Q: What does optB88-vdW//r²SCAN+rVV10 give for the reaction O-H* + HfCl4 → O-HfCl3* + HCl at a full inhibitor layer of (3-aminopropyl)triethoxysilane (bound by APTES + H* → SiC7H18NO2* + C2H6O; 1.4 per nm²) on non-crystalline SiO2 with 4.1 surface OH groups per square nanometer (surface cell area 1.45 nm²) (remark: not checked against measurements; from a constrained structure, not a true saddle; one patch of a glass that a learned potential made; the products lie above the transition state; the slab has a lower form)?
A: The transition-state energy relative to the separated reactants is -0.75 eV and the shift of the transition-state energy by the inhibitor, inhibited less uninhibited surface, each at its best site is -0.06 eV.